{"formula": "CoPt₃GeSi₃", "sg": "Pm, No. 6", "case": "+1.5% axial strain in the [100] direction", "xc": "PBE", "calculated energy gap [eV]": 0.0}
{"formula": "tantalum tungsten nitride (TaWN₂)", "sg": "P-6m2, No. 187", "xc": "LDA", "formation energy [eV per atom]": -1.0}
{"formula": "GeSi₂O₆", "sg": "C2, No. 5", "case": "in the unit cell of TiSi₂O₆", "xc": "PBEsol", "static dielectric constant κ": 5}
{"formula": "Cu2Nb3S6Te", "sg": "Amm2", "xc": "PBEsol", "cell volume per atom [Å^3/atom]": 18}
{"formula": "intermetallic TiPd₂Zn", "sg": "P4/mmm, No. 123", "case": "+2% isotropic strain within the (001) plane", "xc": "PBEsol", "N(E) within ~0.2 eV of EF [states/eV per atom]": 0.839, "average band velocity magnitude at EF [10⁵ m/s]": 3.025, "total energy per atom referenced to zero strain [meV/atom]": 8.079, "⟨σ∥⟩ (tension positive) [GPa]": 5.166}
{"formula": "SnSi4C", "sg": "P3m1", "case": "+0.8% biaxial strain in the (0001) plane", "xc": "MACE-MPA-0 (machine-learned potential)", "remark": "doubtful: it relaxed to a cell whose proportions differ from the given one's by over 8%", "cell volume per atom [Å^3/atom]": 19}
{"formula": "SnGeCO", "sg": "R3m, No. 160", "xc": "revPBE", "effective mass of electrons [m_e]": 0.25}
{"formula": "Zr₆CN₅", "sg": "C2/m, No. 12", "xc": "PBE", "N(E) within ~0.4 eV of EF [states/eV per atom]": 0.282}
{"formula": "Cd2Zn3SeTe4", "sg": "R3m", "xc": "PBEsol", "cell volume per atom [Å^3/atom]": 29}
{"formula": "ordered Sn₀.₆₂₅Ge₀.₃₇₅O", "sg": "Cm, No. 8", "xc": "r2SCAN+rVV10", "formation energy [eV per atom]": -1.2}
{"formula": "zirconium chromium molybdenum nitride (ZrCrMo₄N₆)", "sg": "P3m1, No. 156", "xc": "LDA", "remark": "doubtful: it includes the strain energy of another functional's geometry", "formation energy [eV per atom]": -1.2}
{"formula": "yttrium aluminum oxide (YAl₃O₆)", "sg": "C2/m, No. 12", "case": "-1.2% isotropic strain within the (001) plane", "xc": "PET-OMAD-S (machine-learned potential)", "total energy per atom referenced to zero strain [meV/atom]": 3.537, "⟨σ∥⟩ (tension positive) [GPa]": -4.155}